Calculated properties

Within LDA on r2SCAN+rVV10 geometries, a free-standing (-111) slab of monoclinic (P21/c) ZrO2 with 6 cation layers (bare, doped with 2 Sc for Zr and 1 O vacancy per 44 Å² cell, dopants in the middle layers) (remark: not checked against measurements) is found to have an energy of solution of Sc from cubic bixbyite Sc2O3, releasing monoclinic ZrO2 of 0.802 eV per Sc and a magnitude of the dopant-induced change in the vacuum potential step across the slab of 0.11 eV.